Computed values

Q: What does RPBE//rev-vdW-DF2 give for atomic I adsorbed on Ru/Si-terminated CsCl-type RuSi(110) precovered with 2.9 Me-amd per nm² (1.7 nm² cell, Me-amd: N,N'-dimethylacetamidinate) (remark: the same calculation in rev-vdW-DF2 missed its lab check on clean surfaces; the layer rearranges into a higher form than its reference, and a lower one may exist)?
A: The adsorption energy ΔE_ads (exothermic negative) is -1.52 eV.

Task: estimate the r2SCAN result for Ag at the Cu/β-Si3N4 coincidence phase boundary, (111) plane of Cu against (0001) plane of β-Si3N4 (solute at its lowest-energy site, one per 0.50 nm², with Si3N4 strained -0.3% and -0.3% to fit a 9:1 surface-cell match at 0° rotation) (remark: an idealized interface, with no sites tried inside the Si3N4).
Answer: shortest Ag-Cu distance from the solute 2.55 Å, shortest Ag-N distance from the solute 3.35 Å, shortest Ag-Si distance from the solute 3.48 Å, net atomic charge of the Ag solute (Bader) -0.09 e, Hirshfeld spin moment of the Ag solute 0.00 μ_B and Voronoi polyhedral volume of the Ag solute atom 14.5 Å3

Q: What does ωB97M-V/C-PCM//B3LYP-D4 give for the wet-etch step in which HF in water breaks the Si-Ge bond of the SiGe cluster model Si(GeH3)F2-GeH3 (with 3 extra explicit water molecules and 1 M etchant, via an associative route) (remark: this method missed its lab check; in ωB97M-V/SMD it lies below a neighboring minimum, so is no barrier from that side)?
A: The ΔG‡ of TS3 (step with 2 H transfers) with respect to the separated reactants at 25 °C is 61.6 kJ/mol.

Q: What does scalar-relativistic PBE0 give for an isolated pair of neutral He and Ar atoms (lowest electronic state found, relative to the separate atoms) (remark: the same calculation in r2SCAN missed its lab check on noble gases' repulsion below 80 eV)?
A: The interaction energy at a separation of 2 Å is 0.604 eV, the interaction energy at a separation of 2.2 Å is 0.274 eV, the interaction energy at a separation of 2.4 Å is 0.119 eV, the interaction energy at a separation of 2.6 Å is 0.049 eV and the interaction energy at a separation of 2.8 Å is 0.017 eV.

Task: estimate the HSE06 on r2SCAN geometries result for a Zn atom (bonded to 4 O at 1.91 to 2.02 Å) in amorphous phase of In-Ga-Zn-O with 2:1:2 cation stoichiometry (defect-free, melt-quenched sample 3) (remark: such values missed their lab check; a learned potential made the glass).
Answer: ⁶⁷Zn quadrupolar coupling constant C_Q 20.2 MHz

Q: What does B2GP-PLYP-D3(BJ)//ωB97X-D3(BJ) give for the gas-phase dissociative electron attachment e⁻ + EtCOMe → CH3CO + C2H5⁻ (parent molecule: 2-butanone) (remark: not checked against measurements)?
A: The thermodynamic threshold (T = 0 K) is 3.75 eV.

Task: estimate the optB88-vdW//r2SCAN+rVV10 result for bis(ethylcyclopentadienyl)ruthenium adsorbed on a full inhibitor layer of 1,2,4-triazole (bound by triazole + NH2* → C2H2N3* + NH3; 3.4 per nm²) on amorphous Si3N4, surface groups: 4.3 NH2/nm² + 4.3 NH/nm² (lateral cell area: 1.16 nm²) (remark: not checked against measurements; one patch of a glass that a learned potential made; the slab has a lower form).
Answer: E_ads of the molecule (negative = bound) -1.09 eV

Q: What does rev-vdW-DF2 give for the CH3O adlayer on the Si-terminated Mo5Si3(110) surface (simulation cell of 1.01 nm² in the surface plane) (remark: the surface itself rearranges; at best metastable in rev-vdW-DF2; may be far too high, as forms that rebuild the surface were set aside)?
A: The WF at 13.9 per nm² is 2.54 eV and the q_Bader per adsorbate (average, 13.9 nm⁻²) is -0.76 e.

Q: What does r2SCAN give for interstitial molecular O2 in amorphous indium zinc oxide (In:Zn = 2:1) (charge -1, as a superoxide ion, with O bonded to Zn at 1.97 Å, Zn at 2.02 Å, and O bonded to In at 2.25 Å, In at 2.42 Å) (remark: a learned potential made the glass)?
A: The d(O–O) is 1.355 Å, the harmonic frequency of the defect's highest localized mode with the host clamped is 1003 cm-1 and the mean Bader atomic charge Q_B of the specified O atoms is -0.48 e.

Q: What does LAK on r2SCAN geometries give for a Zn atom (bonded to 4 O; 3.49 Å from the defect) at interstitial H (charge -1; as a hydroxyl; nearest metals Zn at 2.4 Å, Zn at 2.5 Å, Ga at 2.5 Å, Ga at 2.8 Å and In at 3.2 Å) in amorphous phase of In-Ga-Zn-O with 1:1:4 cation stoichiometry (remark: such values missed their lab check; a learned potential made the glass; it may ionize in a larger cell; metals trap two of the electrons, and in HSE06 such forms are almost never as stable as charge +1; includes a lasting rearrangement of the glass)?
A: The ⁶⁷Zn quadrupolar coupling constant C_Q is 25.9 MHz.

Q: What does LAK on r2SCAN geometries give for an O atom (bonded to 3 In; 3.03 Å from the defect) at an O vacancy holding one H (charge -1; as H on metal; the missing O was bonded to 3 In and 1 Ga; nearest metals In at 2.1 Å, In at 2.3 Å, Ga at 2.4 Å, In at 2.6 Å and Ga at 3.7 Å) in amorphous InGaZnO4 (remark: such values missed their lab check; a learned potential made the glass; metals trap two of the electrons, and in HSE06 such forms are almost never as stable as charge +1)?
A: The ¹⁷O quadrupole coupling constant (C_Q) is 3.96 MHz.

Task: estimate the rev-vdW-DF2 result for the reaction CCHC(CC)CHCHCC* → CCHCCHCHCC* + C2* on Ru(0001) (remark: not checked against measurements).
Answer: reaction energy at infinite separation of the adsorbed species 0.14 eV